LC-ωPBE-D3(BJ)/SMD//B3LYP-D4 gives the aqueous cleavage of the Si-Sb bond of SiH2(OH)-SbH2 (a cluster model of antimony-doped silicon) by HF2⁻ (3 added explicit waters, c(etchant) = 1 mol/L, along the associative path) (remark: this method missed its lab check; in ωB97M-V/SMD it lies below a neighboring minimum, so is no barrier from that side) a relative Gibbs energy of TS2 (Si-Sb cleavage and H transfer, 25 °C, separated reactants = 0) of 39.2 kJ mol⁻¹. ωB97M-V/C-PCM//B3LYP-D4 gives Si nitride Si-N bond cleavage by HF₂⁻ (Si(NH₂)₂F-NHSiH₃ cluster, aqueous phase) (1 further explicit water, etchant at 1 mol/L, associative path) (remark: this method missed its lab check; in ωB97M-V/SMD it lies below a neighboring minimum, so is no barrier from that side; with so few waters the separated reactants lie too high, so the etchant seems too reactive) a relative Gibbs energy of TS2 (2 H transfers, 25 °C, separated reactants = 0) of 14.7 kJ mol⁻¹, a fourth transition-state free energy with respect to infinitely separated reactants (hydrogen transfer, 25 °C) of 27.4 kJ mol⁻¹ and a free energy of the sixth transition state (Si-N bond breaking) relative to the isolated reactants at 25 °C of 24.4 kJ mol⁻¹. ωB97M-V/C-PCM//B3LYP-D4 predicts that attack by H₂O₂, with retention of its O–O bond, that ruptures the Ge–O bond of a GeF₃-OGe(OH)₃ cluster representing GeO₂ in aqueous medium (3 added explicit waters, c(etchant) = 1 mol/L, along the associative path) (remark: this method missed its lab check; in ωB97M-V/SMD it lies below a neighboring minimum, so is no barrier from that side) has a ΔG‡(TS2, H transfer) measured from the separated reactants at 25 °C of -1.2 kJ mol⁻¹, a fourth transition-state free energy with respect to infinitely separated reactants (hydrogen transfer, 25 °C) of -7.5 kJ mol⁻¹ and a Gibbs free energy of TS5 (H transfer) relative to the separated reactants at 25 °C of -9.9 kJ mol⁻¹. DLPNO-CCSD(T)/CBS//B3LYP-D4 plus ωB97M-V/SMD solvation gives Ge–Si hydrolysis (cluster: GeH₂(SiH₃)-SiH₃, model for: SiGe, reagent and solvent: water) (3 additional explicit water molecules, pure water, direct pathway without an adduct) (remark: this method missed its lab check; in ωB97M-V/SMD it lies below a neighboring minimum, so is no barrier from that side) a relative Gibbs energy of TS2 (2 H transfers, 25 °C, separated reactants = 0) of 203.3 kJ mol⁻¹. r²SCAN-D4/SMD//B3LYP-D4 predicts that the Ga(OH)₂(H₂O)-OSn(OH)₃ + H₃PO₄ reaction in water (Ga-O cleavage, cluster model of In, Ga, Zn or Sn oxide, e.g. IGZO, ITO) (explicit solvation by 3 further H2O, 1 mol dm⁻³ etchant, mechanism in which the metal first coordinates the new ligand) (remark: this method missed its lab check; no saddle was found, so a constrained structure stands in for it; includes the metal's uptake of water; the metal may hold too few waters; forms with a further bridge, which can be much lower, were left out) has a ΔG‡(TS2) with respect to the separated reactants for Ga–O bond scission at 25 °C of -64.2 kJ mol⁻¹. ωB97M-V/SMD//B3LYP-D4 gives aqueous-phase scission of the boron–oxygen bond in B(OH)₂-OB(OH)₂ (a molecular model for B₂O₃) by HF (3 added explicit waters, c(etchant) = 1 mol/L, along the associative path) (remark: this method missed its lab check; in ωB97M-V/SMD it lies below a neighboring minimum, so is no barrier from that side) a ΔG‡(TS2, H transfer) measured from the separated reactants at 25 °C of 27.4 kJ mol⁻¹. ωB97M-V/C-PCM//B3LYP-D4 gives the hydrolytic cleavage of the Si–N bond of Si(OH)₂-NH in the cyclic silicon nitride cluster Si(OH)₂NH(SiH₂NH)₃ by aqueous acid (H₃O⁺) (3 added explicit waters, c(etchant) = 1 mol/L, along the associative path) (remark: this method missed its lab check; in ωB97M-V/SMD it lies below a neighboring minimum, so is no barrier from that side) a ΔG‡(TS2, H transfer) measured from the separated reactants at 25 °C of 36.2 kJ mol⁻¹ and a Gibbs free energy change from the isolated reactants to transition state 3 (silicon–nitrogen bond scission) at 25 °C of 36.2 kJ mol⁻¹. ωB97M-V/SMD//B3LYP-D4 predicts that the hydrolytic scission of the Si–N linkage of Si(NHSiH₃)₂(OH)-NHSiH₃, a molecular model of silicon nitride, facilitated by 1,2-diaminoethane in aqueous medium (3 added explicit waters, c(etchant) = 1 mol/L, along the associative path) (remark: this method missed its lab check; in ωB97M-V/SMD it lies below a neighboring minimum, so is no barrier from that side) has a ΔG‡(TS2, H transfer) measured from the separated reactants at 25 °C of 54.7 kJ mol⁻¹ and a ΔG_TS4 relative to the sum of the isolated reactants (Si-N scission, T = 25 °C) of 26.1 kJ mol⁻¹. ωB97M-V/C-PCM//B3LYP-D4 predicts that the aqueous cleavage of the B-O bond of B(OH)2-OPO(OH)2 (a cluster model of borophosphosilicate glass) by acid hydrolysis with H3O⁺ (3 added explicit waters, c(etchant) = 1 mol/L, along the associative path) (remark: this method missed its lab check; in ωB97M-V/SMD it lies below a neighboring minimum, so is no barrier from that side; probably too high, as the hydronium must stay beside the bond) has a ΔG‡(TS2, H transfer) measured from the separated reactants at 25 °C of 47.2 kJ mol⁻¹. ωB97M-V/C-PCM//B3LYP-D4 gives the aqueous-phase gallium–arsenic bond oxidation of Ga(OH)₂(H₂O)-AsH₂ (a model cluster for GaAs) with H₂O₂ as the oxidizing agent and H₃O⁺ present (3 additional explicit water molecules, 1 M preassociated etchant, stepwise oxidation) (remark: this method missed its lab check; in ωB97M-V/SMD it lies below a neighboring minimum, so is no barrier from that side; includes the metal's uptake of water; the metal may hold too few waters) a relative Gibbs energy of TS2 (2 H transfers, 25 °C, separated reactants = 0) of -254.2 kJ mol⁻¹. LC-ωPBE-D3(BJ)/SMD//B3LYP-D4 predicts that aqueous-phase scission of the silicon–germanium bond in SiH₂(GeH₃)-GeH₃ (a molecular model for SiGe) by H₃PO₄ (adduct-free direct pathway, 1 M etchant, 3 added explicit waters) (remark: this method missed its lab check; in ωB97M-V/SMD it lies below a neighboring minimum, so is no barrier from that side) has a ΔG‡(TS2, H transfer) measured from the separated reactants at 25 °C of 115.9 kJ mol⁻¹. r²SCAN-D4/SMD//B3LYP-D4 predicts that the aqueous cleavage of the Si-N bond of Si(NH2)3-N(CH3)SiH3 (a cluster model of SiCN) by HF (3 further explicit waters, etchant at 1 mol/L, associative path) (remark: this method missed its lab check; in ωB97M-V/SMD it lies below a neighboring minimum, so is no barrier from that side) has a ΔG‡(TS2, H transfer) measured from the separated reactants at 25 °C of -16.9 kJ mol⁻¹. PBE0-D3(BJ)/SMD//B3LYP-D4 gives the aqueous cleavage of the Ge-S bond of GeH2(OH)-SGeH3 (a cluster model of GeS2) by OH⁻ (3 further explicit waters, etchant at 1 mol/L, associative path) (remark: this method missed its lab check; no saddle was found, so a constrained structure stands in for it) a ΔG‡(TS2) with respect to the separated reactants for Ge–S bond scission at 25 °C of 48.6 kJ mol⁻¹. ωB97M-V/C-PCM//B3LYP-D4 gives the aqueous cleavage of the Si-O bond of Si(OH)3-OAs(OH)2 (a cluster model of arsenic-doped oxide) by H3PO4 (3 further explicit waters, etchant at 1 mol/L, associative path) (remark: this method missed its lab check; in ωB97M-V/SMD it lies below a neighboring minimum, so is no barrier from that side) a ΔG‡(TS2, H transfer) measured from the separated reactants at 25 °C of 47.9 kJ mol⁻¹. DLPNO-CCSD(T)/CBS//B3LYP-D4 plus ωB97M-V/SMD solvation gives Si–Ge hydrolysis (cluster: SiH(GeH₃)(OH)-GeH₃, model for: SiGe, reagent and solvent: water) (3 additional explicit water molecules, pure water, direct pathway without an adduct) (remark: this method missed its lab check; in ωB97M-V/SMD it lies below a neighboring minimum, so is no barrier from that side) a ΔG‡(TS2, H transfer) measured from the separated reactants at 25 °C of 69.4 kJ mol⁻¹. ωB97M-V/SMD//B3LYP-D4 gives GeH(GeH₃)F-H oxidation at the Ge-H bond (Ge cluster model, oxidant: AcOOH, solvent: water) (with 3 extra water molecules treated explicitly, 1 mol L⁻¹ etchant, oxidation via a multistep mechanism) (remark: this method missed its lab check; probably too high, as this functional overestimates saddles with a long O-O bond) a Gibbs energy of the second transition state relative to the separated reactants (Ge-O forms, H-O forms, Ge-H breaks and O-O breaks, 25 °C) of 133.4 kJ/mol. ωB97M-V/SMD//B3LYP-D4 predicts that the aqueous cleavage of the Si-O bond of Si(OH)3-OZr(OH)3 (a cluster model of a silicate of Zr) by OH⁻ (3 further explicit waters, etchant at 1 mol/L, associative path) (remark: this method missed its lab check; in ωB97M-V/SMD it lies below a neighboring minimum, so is no barrier from that side; includes the metal's uptake of water; the metal may hold too few waters; forms with a further bridge, which can be much lower, were left out) has a ΔG‡(TS2, H transfer) measured from the separated reactants at 25 °C of -7.0 kJ mol⁻¹. LC-ωPBE-D3(BJ)/SMD//B3LYP-D4 predicts that the aqueous cleavage of the Si-Si bond of SiH3-SiH3 (a cluster model of silicon) by water (3 additional explicit water molecules, pure water, direct pathway without an adduct) (remark: this method missed its lab check; in ωB97M-V/SMD it lies below a neighboring minimum, so is no barrier from that side) has a relative Gibbs energy of TS2 (2 H transfers, 25 °C, separated reactants = 0) of 118.6 kJ mol⁻¹. r²SCAN-D4/SMD//B3LYP-D4 gives the splitting of the Si–N linkage of SiF₃-NHSiH₃ (a molecular model of silicon nitride) by a pair of HF molecules in aqueous media (3 extra explicit H2O, [preassociated etchant] = 1 M, associative mechanism) (remark: this method missed its lab check; in ωB97M-V/SMD it lies below a neighboring minimum, so is no barrier from that side) a ΔG‡(TS2, H transfer) measured from the separated reactants at 25 °C of -4.5 kJ mol⁻¹. ωB97M-V/SMD//B3LYP-D4 predicts that hydrolytic cleavage of the silicon–oxygen bond of the SiO₂ model compound Si(OH)₃-OSiF₃ facilitated by aqueous H₃PO₄ (3 added explicit waters, c(etchant) = 1 mol/L, along the associative path) (remark: this method missed its lab check; in ωB97M-V/SMD it lies below a neighboring minimum, so is no barrier from that side) has a ΔG‡(TS2, H transfer) measured from the separated reactants at 25 °C of 58.5 kJ mol⁻¹. LC-ωPBE-D3(BJ)/SMD//B3LYP-D4 gives the aqueous cleavage of the Si-N bond of Si(NHSiH3)3-NH2 (a cluster model of silicon nitride) by water (helped by acetic acid) (3 further explicit waters, etchant at 1 mol/L, associative path) (remark: this method missed its lab check; in ωB97M-V/SMD it lies below a neighboring minimum, so is no barrier from that side) a ΔG‡(TS2, H transfer) measured from the separated reactants at 25 °C of 6.6 kJ mol⁻¹ and a Gibbs free energy change from the isolated reactants to transition state 3 (silicon–nitrogen bond scission) at 25 °C of 15.2 kJ mol⁻¹. r²SCAN-D4/SMD//B3LYP-D4 gives the breaking of the Si-N bond in a cluster model of SiCN, Si(CH₃)(OH)₂-NHSiH₃, on reaction with HF₂⁻ in the aqueous phase (3 added explicit waters, c(etchant) = 1 mol/L, along the associative path) (remark: this method missed its lab check; in ωB97M-V/SMD it lies below a neighboring minimum, so is no barrier from that side) a ΔG‡(TS2) with respect to the separated reactants for Si–N bond scission at 25 °C of 7.7 kJ mol⁻¹. PBE0-D3(BJ)/SMD//B3LYP-D4 gives the combined attack of HF and H₃O⁺ on a Si(CH₃)(NH₂)₂-NHSiH₃ cluster representing SiCN with Si–N bond rupture in aqueous medium (3 extra explicit H2O, [preassociated etchant] = 1 M, associative mechanism) (remark: this method missed its lab check; in ωB97M-V/SMD it lies below a neighboring minimum, so is no barrier from that side) a relative Gibbs energy of TS2 (2 H transfers, 25 °C, separated reactants = 0) of -60.5 kJ mol⁻¹ and a relative Gibbs energy of the third transition state (hydrogen transfer, 25 °C, separated reactants = 0) of -57.6 kJ mol⁻¹. LC-ωPBE-D3(BJ)/SMD//B3LYP-D4 predicts that F⁻-induced rupture of the Si–Si bond in the model silicon cluster Si(SiH₃)₂(OH)-SiH₃ in water with NH₄⁺ present (3 extra explicit H2O, [preassociated etchant] = 1 M, associative mechanism) (remark: this method missed its lab check; in ωB97M-V/SMD it lies below a neighboring minimum, so is no barrier from that side) has a ΔG_TS2 (Si-Si breaking, T = 25 °C, relative to the free reactants) of 84.2 kJ mol⁻¹ and a relative Gibbs energy of the third transition state (hydrogen transfer, 25 °C, separated reactants = 0) of 81.9 kJ mol⁻¹.